Simulation summary

Formula; Space group; Case; Method; Result
MgLiAs; #216; -; r²SCAN; "wavenumber ν̃ of the most intense IR line 250 cm^-1; maximum IR mode intensity 909 km/mol; total IR intensity 1017 km/mol; highest longitudinal-optic (LO) polar mode frequency 347 cm^-1"
chalcopyrite cadmium germanium arsenide; #122; calculated at 600 K; r2SCAN+rVV10; "phonon thermal conductivity 3.0 W/(m K); k_L (no isotope scattering) 3.0 W/(m K); κ_L at 100 nm grain size 1.7 W/(m K); thermal diffusivity due to phonons 1.8 mm²/s; volumetric heat capacity at constant volume 1.64 MJ/(m³ K); heat-capacity-weighted anharmonic linewidth (% of frequency) 3.1"
Cu2MnGaS4; I-42m; at 300 K; r²SCAN; "frequency below which phonons contribute 50% of κ_L in 100 nm grains 57 cm^-1; frequency below which phonons contribute 90% of κ_L in 100 nm grains 120 cm^-1"
KNaV2O6; C2/c; at 300 K; r²SCAN; "median velocity of phonons carrying heat along the best-conducting direction 2.2 km s⁻¹; κ-weighted median phonon lifetime for transport along the most conductive direction 1.1 ps"